First-principles data

| formula | case | method | remark | log k (base 10, k in s⁻¹) for the surface reaction from the adsorbed state at 250 °C |
|---|---|---|---|---|
| non-crystalline SiO2 with 4.1 surface OH groups per square nanometer | reaction Ru(tmm)(CO)3 → Ru(tmm)(CO)2* + CO (Ru(tmm)(CO)3 = tricarbonyl(trimethylenemethane)ruthenium) at a full inhibitor layer of (3-aminopropyl)triethoxysilane (bound by APTES + H* → SiC7H18NO2* + C2H6O; 1.4 per nm²), less one molecule per cell,, 1.45 nm² cell, gas at 10 Pa | transition-state theory on ωB97M-V//r2SCAN+rVV10 | not checked against measurements; one patch of a glass that a learned potential made; the slab has a lower form; with estimated vibrations | -4.5 |